Simulation summary

OH-terminated m-ZrO2(-111) (4.5 bridging OH nm⁻²), N atom (bonded to 2 N, and to Zr of the surface) of intact adsorbed benzotriazole, coverage 0.75 × 10¹⁴ cm⁻² by r2SCAN ΔSCF on r2SCAN+rVV10 geometries (remark: not checked against measurements; at best metastable, as a reacted form is lower; a bond of the surface opens) => core-level N 1s binding-energy shift (relative to N bonded to 2 N in gaseous benzotriazole) -0.56 eV, initial-state part of the N 1s shift (relative to N bonded to 2 N in gaseous benzotriazole) 0.76 eV, final-state (screening) part of the N 1s shift (relative to N bonded to 2 N in gaseous benzotriazole) -1.32 eV
a single Zn adatom on W(110) by r2SCAN+rVV10 => distance to the nearest W atom (at its lowest site) 2.57 Å, height above the clean surface's outermost atom (at its lowest site) 1.96 Å, Bader charge (at its lowest site) -0.05 e, magnitude of its Hirshfeld spin moment (at its lowest site) 0.00 μB
hydrogen-terminated silicon (110) with one Si-H bond per top-layer atom, etch step (*Si)(*SiH)2Si• + Cl2(g) → (*Si)(*SiH)2SiCl + Cl(g) (the dangling bond taking Cl from Cl2), cell area 1.25 nm² by RPBE//r2SCAN+rVV10 (remark: not checked against measurements; without the halogen atom's spin-orbit coupling) => adsorption energy before reaction (negative if bound) 0.14 eV
trimolybdenum silicide (Mo3Si) (Pm-3n), Zn atom occupying a Si lattice site (Zn_Si), rich limits from the elemental reference phases or the onset of spontaneous vacancy formation, neglecting secondary compound phases by r2SCAN (remark: not checked against measurements) => solution energy (Mo-rich, Zn from bulk Zn) -0.21 eV, solution energy (Si-rich, Zn from bulk Zn) 1.11 eV